Relaxed structures from a DFT study of these cases:
- an O vacancy with 2 Y in place of 2 Hf beside it near the interface of monoclinic HfO2(001) on amorphous SiO2
- an O vacancy near the interface of monoclinic HfO2(001) on amorphous SiO2

They can include metastable forms and reference structures, such as a clean host or a free molecule. Learned potentials proposed many of the starting structures, and made any amorphous part.

A periodic cell (Hf48O177Si39Y2, charge -2), relaxed in r2SCAN:
266
Lattice="11.4649 0 0 0.1224 11.5557 0 0 0 26.6217" pbc="T T T"
O 10.487 1.84 0.096
O 0.528 4.094 0.052
O 2.881 8.644 0.098
O 7.935 8.826 0.097
O 3.454 11.324 0.073
O 1.17 6.732 0.207
O 6.167 4.173 0.282
O 2.776 2.305 0.477
O 9.632 5.311 0.506
O 0.585 9.318 0.516
O 7.454 0.256 0.606
Hf 5.686 11.414 0.701
O 5.431 7.022 0.784
Hf 3.517 6.783 1.006
Hf 9.995 9.022 0.989
Hf 0.782 2.244 1.233
Hf 7.765 4.492 1.242
Hf 9.134 0.787 1.406
Hf 4.742 3.196 1.376
Hf 0.127 5.574 1.589
Hf 2.417 10.11 1.559
O 3.624 4.886 1.742
Hf 6.825 7.984 1.681
O 1.196 0.319 1.763
O 8.299 2.686 1.792
O 5.881 9.738 1.885
O 10.633 7.357 1.99
O 5.49 1.453 2.338
O 10.145 10.683 2.393
O 7.757 6.17 2.454
O 0.938 3.793 2.55
O 3.315 8.37 2.569
O 10.759 1.757 2.709
O 8.62 8.674 2.724
O 6.298 4.029 2.809
O 1.721 6.293 2.784
O 3.882 10.986 2.751
O 3.572 2.865 3.225
O 10.34 5.128 3.229
O 8.149 0.563 3.277
O 1.265 9.75 3.264
O 5.914 7.599 3.502
Hf 0.228 0.036 3.642
Hf 7.162 2.307 3.684
Hf 2.639 4.629 3.698
Hf 9.512 6.984 3.719
Hf 4.861 9.373 3.75
Hf 3.992 1.063 4.031
Hf 10.887 3.353 4.149
Hf 1.794 7.949 4.128
Hf 8.691 10.315 4.106
Hf 6.337 5.698 4.174
O 1.968 0.788 4.402
O 8.874 3.045 4.491
O 4.342 5.418 4.456
O 6.678 10.041 4.459
O 11.249 7.56 4.557
O 5.891 1.329 5.026
O 10.578 10.567 5.038
O 1.341 3.644 5.09
O 8.242 5.946 5.1
O 3.675 8.263 5.149
O 11.176 1.486 5.316
O 4.396 10.743 5.335
O 6.622 3.797 5.371
O 2.085 6.094 5.399
O 8.983 8.407 5.378
O 3.623 2.046 5.903
O 10.524 4.405 5.935
O 1.386 8.987 5.899
O 8.305 11.326 5.919
O 5.981 6.612 6.047
Hf 1.618 1.742 6.283
Hf 8.507 4.067 6.333
Hf 6.3 10.986 6.303
Hf 3.948 6.38 6.38
Hf 10.886 8.637 6.351
Hf 9.935 0.429 6.709
Hf 5.338 2.76 6.722
Hf 3.135 9.661 6.745
Hf 0.804 5.07 6.781
Hf 7.718 7.378 6.794
O 2.161 11.45 7.029
O 9.016 2.259 7.128
O 4.378 4.543 7.099
O 6.779 9.171 7.118
O 11.369 6.88 7.246
O 10.902 10.289 7.632
O 6.245 1.063 7.658
O 1.684 3.363 7.686
O 8.601 5.675 7.732
O 4.038 7.977 7.751
O 0.132 1.301 7.915
O 4.809 10.529 7.91
O 7.049 3.645 7.966
O 2.465 5.931 8.034
O 9.394 8.198 8.06
O 8.853 0.096 8.522
O 4.314 2.459 8.546
O 1.995 9.281 8.47
O 11.159 4.71 8.583
O 6.709 7.08 8.659
Hf 7.935 1.901 8.909
Hf 1.134 11.124 8.883
Hf 3.368 4.239 8.975
Hf 5.694 8.86 8.968
Hf 10.281 6.522 9.076
Hf 4.722 0.6 9.324
Hf 0.2 2.9 9.348
Hf 7.157 5.245 9.381
Hf 9.399 9.851 9.367
Hf 2.519 7.579 9.472
O 2.759 0.164 9.663
O 5.156 4.971 9.781
O 7.446 9.499 9.791
O 9.654 2.426 9.903
O 0.547 7.023 10.003
O 11.265 10.146 10.202
O 6.68 0.891 10.262
O 2.027 3.263 10.257
O 9.024 5.38 10.329
O 4.453 7.762 10.337
O 0.438 1.031 10.463
O 7.365 3.374 10.515
O 5.233 10.317 10.494
O 2.906 5.631 10.655
O 9.74 7.934 10.818
O 4.416 1.63 11.071
O 2.039 8.811 11.064
O 11.263 3.879 11.233
O 8.995 10.964 11.16
O 6.813 6.247 11.463
Hf 9.231 3.701 11.565
Hf 4.805 6.023 11.562
Hf 7.057 10.537 11.621
Hf 10.632 0.126 11.731
Y 2.329 1.2 11.677
Hf 6.152 2.281 11.79
Hf 0.195 8.247 11.75
Hf 1.555 4.605 11.975
Y 3.839 9.56 12.017
O 5.119 4.043 12.398
Hf 8.432 7.144 12.432
O 7.559 8.876 12.513
O 1.553 6.812 12.61
O 11.174 9.974 12.723
O 9.691 1.698 12.847
O 7.248 0.745 12.895
O 2.584 3.039 12.872
O 7.692 3.161 13.049
O 9.402 5.078 13.03
O 4.109 7.548 13.012
O 0.686 0.5 13.14
O 5.411 10.79 13.088
O 3.345 5.255 13.336
O 10.564 7.187 13.316
Si 4 3.525 13.514
O 4.902 1.928 13.563
O 0.48 4.777 13.638
Si 2.817 6.771 13.618
Si 8.275 1.774 13.655
Si 10.64 5.637 13.94
O 1.66 9.456 14.049
Si 0.55 10.78 14.143
Si 4.963 0.387 14.167
O 8.027 6.893 14.406
O 3.493 0.072 14.732
O 10.564 10.555 14.948
O 3.978 3.625 15.106
O 2.458 7.217 15.135
O 8.129 1.719 15.285
O 5.922 0.394 15.469
O 10.459 5.394 15.548
Si 1.852 8.682 15.489
O 1.241 11.453 15.576
Si 8.151 7.379 15.915
Si 2.749 11.197 16.023
O 9.176 8.627 16.054
O 0.396 8.616 16.175
Si 10.493 9.525 16.176
Si 6.83 1.459 16.266
O 2.9 9.592 16.329
O 6.695 7.793 16.464
O 6.009 2.836 16.59
Si 4.599 3.656 16.563
O 4.753 5.225 16.913
Si 10.122 5.62 17.107
O 8.662 6.3 17.052
O 3.146 0.424 17.327
O 3.47 3.041 17.546
O 10.428 10.324 17.569
O 7.196 0.783 17.696
O 11.285 6.572 17.736
O 4.457 7.774 17.683
Si 5.986 8.336 17.788
O 6.28 9.918 17.824
O 2.441 6.067 18.006
Si 4.044 6.228 17.968
O 10.092 4.365 18.18
Si 2.967 1.704 18.284
O 1.42 1.785 18.733
Si 7.035 11.067 18.679
Si 1.047 6.372 18.766
Si 10.091 10.58 19.106
O 6.525 7.745 19.217
O 8.478 10.645 19.301
O 4.711 5.81 19.386
O 10.713 0.385 19.547
O 3.925 1.549 19.558
O 1.26 7.705 19.633
Si 10.699 4.296 19.711
O 0.623 5.138 19.728
Si 0.379 1.462 19.935
O 5.999 11.344 19.89
O 10.717 9.394 20.022
Si 5.997 6.493 20.09
O 11.021 2.81 20.224
O 7.224 5.467 20.275
Si 0.709 8.902 20.537
O 1.822 10.094 20.468
Si 4.807 0.743 20.626
O 9.682 4.905 20.816
O 1.238 0.971 21.236
O 5.749 1.789 21.401
Si 8.226 5.041 21.476
O 5.441 6.893 21.566
Si 2.232 11.195 21.603
O 3.836 11.499 21.551
O 5.158 4.246 21.988
O 7.68 3.612 22.076
O 0.575 8.442 22.083
Si 6.176 3.028 22.322
Si 5 5.739 22.616
O 8.229 6.211 22.621
O 1.757 10.569 23.038
O 3.514 5.883 23.156
Si 0.763 9.312 23.436
O 6.019 2.45 23.832
O 5.996 5.82 23.885
O 10.791 9.818 23.942
Si 7.383 6.617 23.968
O 7.094 8.177 24.235
O 10.122 0.698 24.322
O 11.231 2.979 24.416
O 1.709 4.652 24.362
O 8.287 10.395 24.484
O 3.517 1.428 24.569
Si 3.204 5.177 24.596
O 1.344 8.384 24.612
O 10.723 5.507 24.741
Si 9.81 10.761 24.802
Si 4.797 2.422 24.88
O 4.151 3.891 24.9
Si 0.327 4.352 25.069
Si 11.091 1.602 25.209
O 8.173 6.037 25.254
Si 7.267 9.415 25.296
O 1.121 1.024 25.63
O 5.939 10.206 25.707
O 3.44 6.201 25.756
Si 9.701 6.23 25.763
Si 2.747 1.085 25.964
O 10.151 7.74 25.985
Si 1.379 8.216 26.216
O 5.229 1.836 26.341
O 9.978 10.761 26.413

A periodic cell (Hf48O177Si39Y2, charge -1, net moment 1 μB), relaxed in r2SCAN:
266
Lattice="11.4649 0 0 0.1224 11.5557 0 0 0 26.6217" pbc="T T T"
O 10.498 1.832 0.101
O 0.525 4.079 0.052
O 2.888 8.638 0.098
O 7.944 8.832 0.103
O 3.458 11.323 0.072
O 1.166 6.731 0.206
O 6.183 4.165 0.289
O 2.788 2.301 0.496
O 9.65 5.314 0.507
O 0.596 9.317 0.512
O 7.463 0.257 0.606
Hf 5.689 11.41 0.69
O 5.455 7.022 0.763
Hf 3.547 6.783 0.991
Hf 10.004 9.022 0.983
Hf 0.789 2.237 1.221
Hf 7.781 4.496 1.243
Hf 9.13 0.789 1.403
Hf 4.751 3.197 1.374
Hf 2.423 10.106 1.55
Hf 0.141 5.585 1.587
O 3.637 4.892 1.748
Hf 6.834 7.989 1.68
O 1.207 0.321 1.761
O 8.33 2.692 1.801
O 5.881 9.739 1.885
O 10.645 7.361 1.998
O 5.492 1.451 2.341
O 10.144 10.695 2.391
O 0.931 3.778 2.537
O 7.762 6.173 2.453
O 3.31 8.367 2.568
O 10.829 1.752 2.731
O 8.629 8.675 2.724
O 6.313 4.025 2.812
O 1.713 6.279 2.799
O 3.883 10.977 2.757
O 3.569 2.86 3.22
O 10.335 5.12 3.216
O 8.151 0.564 3.274
O 1.261 9.744 3.258
O 5.907 7.592 3.493
Hf 0.231 0.013 3.654
Hf 7.164 2.307 3.69
Hf 2.647 4.624 3.7
Hf 9.514 6.983 3.72
Hf 4.861 9.366 3.751
Hf 3.993 1.062 4.026
Hf 1.795 7.943 4.132
Hf 8.687 10.314 4.106
Hf 10.884 3.362 4.155
Hf 6.339 5.697 4.174
O 1.958 0.792 4.393
O 8.878 3.041 4.497
O 4.343 5.41 4.46
O 6.678 10.033 4.461
O 11.252 7.552 4.565
O 5.886 1.328 5.022
O 10.571 10.569 5.035
O 1.336 3.648 5.085
O 8.242 5.946 5.099
O 3.671 8.264 5.151
O 11.173 1.484 5.322
O 4.396 10.742 5.333
O 6.625 3.793 5.373
O 2.089 6.096 5.405
O 8.986 8.407 5.38
O 3.617 2.05 5.891
O 10.522 4.413 5.935
O 1.384 8.998 5.892
O 8.302 11.331 5.916
O 5.981 6.613 6.044
Hf 1.614 1.743 6.286
Hf 8.504 4.068 6.341
Hf 6.299 10.982 6.305
Hf 3.949 6.377 6.386
Hf 10.886 8.633 6.357
Hf 9.931 0.431 6.715
Hf 5.333 2.757 6.722
Hf 3.134 9.66 6.749
Hf 0.802 5.074 6.786
Hf 7.718 7.377 6.795
O 2.17 11.457 7.036
O 9.02 2.263 7.137
O 4.381 4.542 7.106
O 6.777 9.17 7.117
O 11.374 6.884 7.255
O 10.898 10.29 7.628
O 6.239 1.062 7.656
O 1.675 3.363 7.682
O 8.597 5.675 7.734
O 4.034 7.975 7.752
O 0.133 1.298 7.919
O 4.808 10.527 7.912
O 7.046 3.642 7.97
O 2.466 5.928 8.041
O 9.392 8.197 8.061
O 8.845 0.095 8.52
O 4.296 2.447 8.534
O 1.987 9.275 8.468
O 11.156 4.711 8.586
O 6.703 7.079 8.659
Hf 7.933 1.901 8.914
Hf 1.133 11.122 8.888
Hf 3.365 4.236 8.979
Hf 5.691 8.858 8.971
Hf 10.277 6.522 9.085
Hf 4.723 0.598 9.326
Hf 0.192 2.9 9.353
Hf 7.152 5.244 9.386
Hf 9.394 9.85 9.37
Hf 2.509 7.579 9.478
O 2.762 0.139 9.685
O 5.15 4.964 9.783
O 7.439 9.503 9.787
O 9.65 2.417 9.911
O 0.544 7.021 10.012
O 11.258 10.156 10.198
O 6.67 0.889 10.264
O 2.023 3.26 10.257
O 9.021 5.376 10.328
O 4.447 7.772 10.344
O 0.443 1.034 10.465
O 7.361 3.371 10.518
O 5.225 10.305 10.502
O 2.904 5.631 10.654
O 9.733 7.938 10.82
O 4.41 1.642 11.059
O 2.029 8.827 11.063
O 11.259 3.876 11.236
O 8.988 10.964 11.161
O 6.808 6.237 11.459
Hf 9.226 3.699 11.573
Hf 4.801 6.015 11.568
Hf 7.053 10.54 11.624
Hf 10.626 0.134 11.73
Y 2.335 1.201 11.677
Hf 6.148 2.281 11.796
Hf 0.183 8.249 11.761
Hf 1.547 4.615 11.977
Y 3.819 9.55 12.027
O 5.113 4.042 12.401
Hf 8.42 7.143 12.441
O 7.518 8.868 12.5
O 1.555 6.819 12.608
O 11.161 9.978 12.719
O 7.245 0.749 12.894
O 9.688 1.698 12.852
O 2.576 3.045 12.863
O 9.395 5.082 13.028
O 4.111 7.548 13.007
O 0.695 0.49 13.124
O 7.688 3.159 13.05
O 5.403 10.801 13.079
O 3.345 5.259 13.336
O 10.556 7.189 13.313
Si 3.991 3.524 13.519
O 4.892 1.928 13.556
O 0.473 4.785 13.633
Si 2.817 6.775 13.621
Si 8.272 1.774 13.664
Si 10.63 5.64 13.945
O 1.659 9.462 14.036
Si 0.545 10.784 14.146
Si 4.962 0.39 14.172
O 8.019 6.898 14.402
O 3.481 0.073 14.705
O 10.559 10.563 14.944
O 3.96 3.613 15.109
O 2.461 7.228 15.133
O 8.122 1.717 15.289
O 5.915 0.399 15.472
O 10.45 5.394 15.546
Si 1.852 8.693 15.484
O 1.238 11.462 15.567
Si 8.145 7.384 15.916
O 9.175 8.629 16.036
Si 2.747 11.21 16.011
O 0.395 8.625 16.161
Si 10.488 9.53 16.173
Si 6.822 1.463 16.275
O 2.9 9.605 16.317
O 6.69 7.801 16.459
O 6.003 2.843 16.582
Si 4.592 3.664 16.565
O 4.747 5.236 16.895
O 8.659 6.306 17.049
Si 10.118 5.624 17.11
O 3.156 0.448 17.3
O 3.472 3.056 17.561
O 10.424 10.321 17.567
O 7.185 0.79 17.703
O 11.285 6.577 17.727
O 4.454 7.781 17.68
Si 5.983 8.341 17.787
O 6.279 9.923 17.821
O 2.44 6.073 17.998
Si 4.043 6.234 17.961
O 10.089 4.369 18.179
Si 2.971 1.709 18.284
O 1.424 1.777 18.73
Si 7.032 11.067 18.683
Si 1.047 6.375 18.76
Si 10.09 10.582 19.105
O 6.525 7.747 19.213
O 8.477 10.648 19.299
O 4.716 5.808 19.374
O 10.713 0.387 19.541
O 3.93 1.537 19.553
O 1.26 7.708 19.627
Si 10.701 4.297 19.709
O 0.625 5.141 19.721
Si 0.38 1.462 19.933
O 5.999 11.334 19.899
O 10.716 9.396 20.021
Si 5.998 6.493 20.084
O 11.025 2.812 20.219
O 7.226 5.469 20.275
Si 0.709 8.903 20.532
O 1.822 10.094 20.47
Si 4.807 0.736 20.628
O 9.687 4.906 20.816
O 1.235 0.972 21.237
O 5.748 1.783 21.405
Si 8.23 5.039 21.471
O 5.439 6.888 21.561
Si 2.23 11.197 21.603
O 3.834 11.501 21.558
O 5.161 4.24 21.992
O 7.685 3.608 22.071
O 0.575 8.439 22.08
Si 6.183 3.024 22.316
Si 5.003 5.735 22.611
O 8.234 6.203 22.625
O 1.754 10.571 23.041
O 3.516 5.871 23.158
Si 0.768 9.308 23.43
O 6.03 2.451 23.834
O 5.994 5.822 23.887
Si 7.386 6.608 23.968
O 10.797 9.805 23.954
O 7.104 8.169 24.243
O 10.131 0.69 24.322
O 11.208 2.985 24.416
O 1.72 4.624 24.371
O 8.292 10.396 24.489
O 3.525 1.432 24.571
Si 3.212 5.165 24.594
O 1.352 8.377 24.608
O 10.741 5.519 24.745
Si 9.817 10.753 24.802
Si 4.811 2.421 24.878
O 4.164 3.89 24.927
Si 0.329 4.349 25.066
Si 11.089 1.606 25.202
O 8.178 6.03 25.259
Si 7.275 9.409 25.293
O 1.129 1.067 25.649
O 5.948 10.202 25.712
O 3.433 6.197 25.755
Si 9.706 6.231 25.76
Si 2.761 1.093 25.966
O 10.152 7.742 25.991
Si 1.387 8.212 26.208
O 5.236 1.83 26.344
O 9.982 10.762 26.417

A periodic cell (Hf48O177Si39Y2), relaxed in r2SCAN:
266
Lattice="11.4649 0 0 0.1224 11.5557 0 0 0 26.6217" pbc="T T T"
O 10.495 1.836 0.105
O 0.527 4.081 0.054
O 2.892 8.637 0.1
O 7.946 8.834 0.106
O 3.454 11.324 0.079
O 1.172 6.733 0.215
O 6.174 4.161 0.293
O 2.791 2.302 0.499
O 9.651 5.314 0.516
O 0.6 9.319 0.511
O 7.463 0.26 0.61
Hf 5.691 11.408 0.674
O 5.461 7.018 0.765
Hf 3.552 6.781 0.983
Hf 10.007 9.023 0.979
Hf 0.789 2.239 1.218
Hf 7.776 4.498 1.24
Hf 9.131 0.791 1.4
Hf 4.742 3.191 1.367
Hf 2.421 10.105 1.547
Hf 0.14 5.587 1.584
Hf 6.835 7.994 1.676
O 1.21 0.324 1.774
O 8.325 2.695 1.808
O 3.636 4.894 1.759
O 5.873 9.739 1.888
O 10.649 7.365 2.007
O 5.489 1.456 2.348
O 10.142 10.698 2.398
O 0.927 3.781 2.54
O 7.762 6.175 2.456
O 3.307 8.367 2.575
O 10.83 1.754 2.736
O 8.628 8.678 2.728
O 6.311 4.03 2.817
O 1.706 6.279 2.813
O 3.874 10.976 2.771
O 3.551 2.85 3.219
O 10.334 5.122 3.223
O 8.148 0.566 3.278
O 1.252 9.739 3.256
O 5.904 7.591 3.497
Hf 0.229 0.01 3.651
Hf 7.158 2.307 3.684
Hf 2.645 4.622 3.695
Hf 9.515 6.983 3.715
Hf 4.858 9.364 3.748
Hf 3.99 1.061 4.024
Hf 10.881 3.363 4.149
Hf 1.794 7.946 4.128
Hf 8.686 10.317 4.1
Hf 6.336 5.698 4.167
O 1.957 0.77 4.424
O 8.874 3.041 4.504
O 4.34 5.403 4.475
O 6.676 10.037 4.463
O 11.252 7.551 4.579
O 5.88 1.324 5.03
O 10.566 10.567 5.043
O 1.33 3.646 5.092
O 8.236 5.944 5.103
O 3.669 8.258 5.16
O 11.172 1.484 5.328
O 4.393 10.735 5.345
O 6.615 3.786 5.38
O 2.086 6.097 5.419
O 8.984 8.405 5.385
O 3.613 2.065 5.891
O 10.519 4.418 5.941
O 1.385 9.025 5.892
O 8.3 11.333 5.921
O 5.979 6.609 6.051
Hf 1.613 1.747 6.285
Hf 8.5 4.068 6.332
Hf 6.299 10.984 6.297
Hf 3.951 6.374 6.382
Hf 10.887 8.641 6.35
Hf 9.93 0.434 6.709
Hf 5.328 2.75 6.72
Hf 3.135 9.659 6.748
Hf 0.795 5.083 6.777
Hf 7.719 7.372 6.783
O 9.021 2.268 7.148
O 4.377 4.535 7.127
O 6.768 9.164 7.113
O 2.222 11.484 7.106
O 11.382 6.897 7.27
O 10.906 10.3 7.638
O 6.232 1.064 7.666
O 1.665 3.377 7.694
O 8.598 5.677 7.739
O 4.029 7.975 7.763
O 0.138 1.3 7.917
O 4.807 10.528 7.923
O 7.04 3.642 7.973
O 2.465 5.933 8.054
O 9.39 8.202 8.062
O 8.844 0.101 8.523
O 4.26 2.416 8.55
O 1.974 9.264 8.473
O 11.152 4.726 8.596
O 6.698 7.072 8.664
Hf 7.925 1.901 8.905
Hf 5.702 8.851 8.95
Hf 1.138 11.116 8.896
Hf 3.357 4.232 8.97
Hf 10.273 6.534 9.083
Hf 4.722 0.578 9.334
Hf 0.162 2.909 9.331
Hf 7.155 5.239 9.376
Hf 9.398 9.856 9.355
Hf 2.498 7.573 9.466
O 2.77 0.016 9.848
O 5.147 4.955 9.784
O 7.446 9.509 9.772
O 9.639 2.427 9.915
O 0.547 7.026 10.034
O 11.262 10.151 10.202
O 6.648 0.885 10.263
O 2.012 3.229 10.272
O 9.019 5.373 10.326
O 0.424 1.049 10.437
O 4.429 7.783 10.368
O 7.348 3.369 10.521
O 5.235 10.273 10.491
O 2.902 5.615 10.655
O 9.73 7.939 10.832
O 4.4 1.607 11.091
O 2.031 8.864 11.084
O 11.263 3.867 11.248
O 8.988 10.963 11.153
O 6.808 6.229 11.467
Y 2.298 1.352 11.59
Hf 9.223 3.718 11.568
Hf 4.811 5.976 11.567
Hf 7.052 10.54 11.604
Hf 10.628 0.118 11.716
Hf 6.157 2.275 11.807
Hf 0.174 8.246 11.776
Hf 1.531 4.652 11.99
Y 3.864 9.42 11.973
O 5.121 4.037 12.412
Hf 8.408 7.154 12.452
O 7.451 8.863 12.492
O 1.586 6.832 12.617
O 11.134 9.97 12.723
O 7.234 0.723 12.899
O 9.721 1.615 12.906
O 2.573 3.081 12.868
O 0.83 0.392 13.02
O 7.731 3.116 13.035
O 9.388 5.095 13.027
O 4.15 7.537 13.014
O 5.305 10.861 12.992
O 10.562 7.196 13.315
O 3.37 5.269 13.351
Si 3.994 3.536 13.544
O 4.912 1.962 13.573
O 0.469 4.813 13.64
Si 2.842 6.779 13.64
Si 8.287 1.726 13.675
Si 10.616 5.652 13.961
O 1.675 9.454 14.009
Si 0.556 10.768 14.121
Si 4.947 0.41 14.151
O 8.037 6.923 14.408
O 3.435 0.106 14.605
O 10.571 10.573 14.929
O 3.904 3.595 15.131
O 2.496 7.25 15.142
O 8.095 1.682 15.291
O 5.883 0.367 15.456
Si 1.878 8.715 15.48
O 1.23 11.489 15.517
O 10.437 5.396 15.553
Si 8.157 7.408 15.929
O 9.197 8.646 16.036
Si 2.745 11.259 15.954
O 0.421 8.652 16.151
Si 10.507 9.552 16.173
Si 6.788 1.438 16.274
O 2.924 9.659 16.276
O 6.698 7.827 16.451
O 5.971 2.823 16.555
Si 4.574 3.668 16.577
O 4.75 5.245 16.869
Si 10.12 5.636 17.123
O 8.665 6.329 17.058
O 3.175 0.527 17.205
O 3.476 3.097 17.615
O 10.453 10.352 17.558
O 7.148 0.781 17.704
O 11.298 6.588 17.718
O 4.453 7.783 17.663
Si 5.978 8.346 17.785
O 6.257 9.928 17.826
O 2.446 6.073 17.988
Si 4.048 6.233 17.951
O 10.089 4.382 18.186
Si 2.976 1.716 18.277
O 1.429 1.744 18.723
Si 7.028 11.056 18.694
Si 1.057 6.381 18.758
Si 10.101 10.584 19.102
O 6.526 7.744 19.203
O 8.486 10.637 19.273
O 4.73 5.801 19.356
O 3.942 1.469 19.522
O 10.712 0.387 19.56
O 1.278 7.713 19.623
Si 10.709 4.302 19.714
O 0.629 5.151 19.719
Si 0.388 1.457 19.938
O 6.024 11.309 19.935
O 10.725 9.387 20.002
Si 6.004 6.49 20.078
O 11.045 2.816 20.21
O 7.237 5.472 20.275
Si 0.716 8.904 20.529
O 1.825 10.098 20.473
Si 4.814 0.715 20.634
O 9.695 4.9 20.825
O 1.245 0.976 21.243
O 5.737 1.792 21.389
Si 8.235 5.034 21.474
O 5.437 6.887 21.552
Si 2.235 11.197 21.61
O 3.839 11.496 21.573
O 5.161 4.243 21.989
O 7.684 3.604 22.068
O 0.572 8.442 22.077
Si 6.18 3.023 22.308
Si 5.003 5.737 22.606
O 8.239 6.194 22.633
O 1.753 10.57 23.047
O 3.516 5.871 23.156
Si 0.768 9.305 23.429
O 6.025 2.442 23.824
O 5.991 5.825 23.886
Si 7.387 6.602 23.97
O 10.8 9.799 23.965
O 7.112 8.165 24.245
O 10.133 0.688 24.325
O 11.206 2.987 24.418
O 1.721 4.623 24.371
O 8.293 10.398 24.494
O 3.521 1.427 24.572
Si 3.214 5.16 24.589
O 1.354 8.371 24.607
O 10.741 5.521 24.75
Si 9.82 10.753 24.804
Si 4.81 2.416 24.87
O 4.164 3.885 24.928
Si 0.33 4.35 25.065
Si 11.086 1.608 25.204
O 8.172 6.025 25.269
Si 7.28 9.405 25.29
O 1.126 1.074 25.664
O 5.95 10.196 25.712
O 3.436 6.188 25.756
Si 9.702 6.227 25.763
Si 2.761 1.094 25.967
O 10.15 7.737 26.001
Si 1.391 8.212 26.206
O 5.234 1.824 26.34
O 9.982 10.765 26.423
